DFT results

formula	system	theory	remark	work of adhesion (W_adh) between the lower RhAl slab and the upper IrAl slab [J/m2]
CsCl-type RhAl(110) / CsCl-type IrAl(110) junction	listed from the bottom up, strained by up to 0.3%, close-packed rows parallel	r2SCAN meta-GGA	this method missed its lab check; an idealized interface	4.12